DFT-r2SCAN gives the (10-11) surface of CrN2 (P63/mmc) (no spin) (remark: may be polar) an E_surf of 2.79 J/m^2. DFT-r2SCAN predicts that the (10-1) facet of SrNiPdBi2 (P21/m) (no spin) has an E_surf of 0.73 J/m^2. DFT-r2SCAN gives the (111) facet of AgAsF6 (Fm-3m) an E_surf of 0.11 J/m^2. r²SCAN+rVV10 gives the (10-19) facet of Cu6I5Br (P3m1) (remark: perhaps lowered by a distortion) an E_surf of 0.20 J/m^2. r²SCAN+rVV10 predicts that the (11-20) facet of Cd5Te4Se (P3m1) has an E_surf of 0.33 J/m^2. DFT-r2SCAN gives the (001) facet of ZnBeSi2N4 (Pc) an E_surf of 2.31 J/m^2. DFT-r2SCAN gives the (101) facet of BaTi(PO4)2 (C2/m) an E_surf of 0.64 J/m^2. r²SCAN+U predicts that the (100) facet of Ni2SiO4 spinel has an E_surf of 1.62 J/m^2. DFT-r2SCAN predicts that the (331) surface of Mg6Ni16As7 (Fm-3m) (no spin) has an E_surf of 1.32 J/m^2. DFT-r2SCAN predicts that the (310) facet of Ba2O(SO4) (C2/m) has an E_surf of 0.37 J/m^2. DFT-r2SCAN gives the (10-1) surface of Na2Te4O9 (P-1) an E_surf of 0.31 J/m^2. DFT-r2SCAN predicts that the (110) facet of LiAlTiO4 (Imma) has an E_surf of 1.15 J/m^2. r²SCAN+rVV10 gives the (011) facet of K2Ag2SnSe4 (P2/c) an E_surf of 0.39 J/m^2. DFT-r2SCAN predicts that the (311) surface of HfNi5 (F-43m) has an E_surf of 2.45 J/m^2. DFT-r2SCAN gives the (20-1) facet of LaNiGa (P21/c) (no spin) an E_surf of 1.09 J/m^2. DFT-r2SCAN predicts that the (100) facet of SnIrO4 (Cmmm) has an E_surf of 1.19 J/m^2. DFT-r2SCAN predicts that the (010) facet of CaNiGa2 (Cmcm) (no spin) has an E_surf of 0.89 J/m^2. DFT-r2SCAN gives the (110) facet of Ag3Ni4ScO12 (Im-3) an E_surf of 1.15 J/m^2. DFT-r2SCAN gives the (110) facet of La4AuIn12 (Im-3m) an E_surf of 0.80 J/m^2. DFT-r2SCAN predicts that the (001) surface of Sr4V3O10 (I4/mmm) has an E_surf of 0.71 J/m^2. r²SCAN+rVV10 gives the (010) facet of Ca2BiO2(AsO4) (Cmc21) an E_surf of 0.77 J/m^2. DFT-r2SCAN predicts that the (1-12) surface of Ni6Pt5 (P1) has an E_surf of 1.77 J/m^2. DFT-r2SCAN predicts that the (010) facet of Ca2Rh5B4 (Fmmm) has an E_surf of 1.63 J/m^2. DFT-r2SCAN gives the (010) facet of Mg2Pt4Si3 (Cmce) an E_surf of 1.19 J/m^2. DFT-r2SCAN predicts that the (11-21) facet of Ti6O (P-31c) has an E_surf of 2.26 J/m^2. DFT-r2SCAN gives the (112) facet of Pd5InSi (P4/mmm) an E_surf of 1.45 J/m^2. r²SCAN+rVV10 gives the (131) facet of Dy3GaS6 (Cmc21) an E_surf of 0.86 J/m^2. DFT-r2SCAN predicts that the (101) facet of La3CoCu (P-1) (no spin) has an E_surf of 0.71 J/m^2. DFT-r2SCAN predicts that the (0001) facet of Li2Mg3Si2 (R3m) has an E_surf of 0.57 J/m^2. DFT-r2SCAN predicts that the (110) facet of KNiTiS3 (P21/m) has an E_surf of 0.39 J/m^2. DFT-r2SCAN gives the (221) facet of Mn3Co (Cmcm) an E_surf of 1.98 J/m^2. DFT-r2SCAN predicts that the (001) facet of La3Pd2Ge2 (Immm) has an E_surf of 0.60 J/m^2.